First-principles data

Within HSE, MnLiP (Pnma) is found to have a calculated Eg^dir of 1.64 eV.